Calculated properties

We ran HSE on Hf1 O4 Zr1 (space group Pm) and found that its CBM effective mass is 1.11 m_e.